Q: What does r²SCAN+DMFT at 600 K with a fixed double counting, paramagnetic give for Fe2MnV4 in I4/mmm (double counting: fixed, bands: r2scan, kelvin: 600)?
A: The paramagnet's gap by DMFT is 0.0 eV, the paramagnet's largest lasting local moment along one axis by DMFT is 0.84 μB and the largest instantaneous local moment along one axis by DMFT is 1.91 μB.